1. Ag₂CuSbS₄ in #121, neutral Ag vacancy, Ag-rich: r²SCAN+rVV10 defect formation energy 0.61 eV
2. Ag₃Hg₂In₃Te₈ in #81, neutral Ag vacancy, Ag-rich: r²SCAN+rVV10 defect formation energy 0.39 eV
3. hollandite-type BaRu₆O₁₂, neutral O vacancy, O-rich: DFT (r2SCAN) defect formation energy 3.17 eV
4. Nb3N2 in Immm, neutral N vacancy, N-rich: DFT (r2SCAN) defect formation energy 2.04 eV
5. NdNiGa2 in Cmmm, neutral Ni vacancy, Ni-rich: DFT (r2SCAN) defect formation energy 1.48 eV
6. perovskite cadmium metastannate, neutral Cd vacancy, Cd-rich: DFT (r2SCAN) defect formation energy 6.13 eV
7. LaPd₆Sn₄ in #187, neutral Sn vacancy, Sn-rich: DFT (PBEsol) defect formation energy 2.23 eV
8. AgZn₂GaSe₄ in #121, neutral Se vacancy, Se-rich: hybrid DFT (HSE06) defect formation energy 2.94 eV
9. Ag₂CdSiTe₂S₂ in #5, neutral Ag vacancy, Ag-rich: r²SCAN+rVV10 defect formation energy 0.39 eV
10. perovskite calcium stannate, neutral O vacancy, O-rich: DFT (r2SCAN) defect formation energy 4.81 eV
11. Ag2HgSnSe4 in I-4, neutral Ag vacancy, Ag-rich: r²SCAN+rVV10 defect formation energy 0.63 eV
12. Sr₃Pt₂Ga in #63, neutral Ga vacancy, Ga-rich: DFT (r2SCAN) defect formation energy 1.22 eV
13. MnCoGa in #107, neutral Co vacancy, Co-rich: DFT (r2SCAN) defect formation energy 1.03 eV
14. Ba4HfTi3O12 in I4mm, neutral Hf vacancy, Hf-rich: DFT (r2SCAN) defect formation energy 14.88 eV
15. Cs₄Ge₃I₁₀ in #139, neutral Ge vacancy, Ge-rich: r²SCAN+rVV10 defect formation energy 0.39 eV
16. Mg₂InTaO₆ in #146, neutral Ta vacancy, Ta-rich: DFT (r2SCAN) defect formation energy 17.35 eV